Calculated properties

Formula & Method & Remark & Minimum Sn-Sn separation [Å] \\
\hline
beta-Sn [010](701) STGB & r2SCAN & r2SCAN puts another bulk phase lower; may depend on the cell's size; the boundary is a wide layer & 2.97 \\